Calculated properties

cubic MgCu₄Bi (F4̄3m, #216), Sn incorporated on the Bi sublattice, 25% Sn
functional: r2SCAN+rVV10
electronic density of states near the Fermi level (within about 0.4 eV): 0.284 states/eV per atom

La2Pd4InAl3 (C222), neutral In-on-La antisite, 30-atom cell
functional: r2SCAN+SOC
electronic density of states near the Fermi level (within about 0.4 eV): 0.550 states/eV per atom

tetragonal ScMnPd₆ (P4/mmm, #123)
functional: SOGGA
electronic density of states near the Fermi level (within about 0.4 eV): 0.841 states/eV per atom
near-EF spin polarization: 3.91 %
largest atomic spin magnetic moment: 3.899 μ_B

monoclinic Ca₂NiSn₂ (C2/m, #12), Al incorporated on the Sn sublattice (9-fold site), 1 in 12
functional: PBEsol
electronic density of states near the Fermi level (within about 0.4 eV): 0.574 states/eV per atom

tetragonal Nb₂WCo₉ (P4/mmm, #123)
functional: rVV10
electronic density of states near the Fermi level (within about 0.4 eV): 0.950 states/eV per atom

tetragonal ZrTa₂Al₄ (I4/mmm, #139), neutral Zr-on-Al antisite, 28-atom cell
functional: r2SCAN+SOC
electronic density of states near the Fermi level (within about 0.4 eV): 0.473 states/eV per atom

trigonal NbWIrO₉ (P3, #143), neutral O self-interstitial, 36-atom cell
functional: MS-B86bl
electronic density of states near the Fermi level (within about 0.4 eV): 0.308 states/eV per atom

tetragonal YScInAl (P4mm, #99), neutral Y-on-In antisite, 32-atom cell
functional: vdW-DF3-opt2
electronic density of states near the Fermi level (within about 0.4 eV): 0.770 states/eV per atom

cubic Co₆BSn₂ (Fm3̄m, #225)
functional: r2SCAN
electronic density of states near the Fermi level (within about 0.4 eV): 0.891 states/eV per atom
near-EF spin polarization: -45.52 %
G_Hill: 80.35 GPa
VRH-averaged elastic modulus E: 212.8 GPa
second-order elastic constant C11: 274.7 GPa
second-order elastic constant C12: 165.8 GPa

BaCu3O4 (Cmmm), As substituting for Cu (site 2 of 2), 1 in 12
functional: PBEsol
remark: doubtful: the moment doesn't fit the electron count, so bands are partly filled on this k-mesh
electronic density of states near the Fermi level (within about 0.4 eV): 0.308 states/eV per atom
near-EF spin polarization: -2.06 %
net μ_spin per cell: 0.984 μ_B
largest atomic spin magnetic moment: 0.357 μ_B

tetragonal YNiAl₅ (P4/mmm, #123), Hf incorporated on the Y sublattice, 16.7% Hf
functional: MS-PBEl
electronic density of states near the Fermi level (within about 0.4 eV): 0.330 states/eV per atom

MoSi2-type Cr₂Al, Ir incorporated on the Cr sublattice, 1 in 18
functional: PBEsol
electronic density of states near the Fermi level (within about 0.4 eV): 0.718 states/eV per atom